HfZrO4 [Pc], C on O's site next to a vacancy of O, polar orthorhombic phase, Hf and Zr in alternate (001) planes, charge +2, at a 3-fold site of O, C1 symmetry, local vibrational mode: the only one, an asymmetric Zr-C-Hf stretch
functional: r2SCAN
remark: may lie within the host's longitudinal optical band
fractional contribution of the defect's carbon atom to the kinetic energy of the mode: 0.80
fraction of the mode's kinetic energy on one O atom 1.57 Å from the defect C atom: 0.05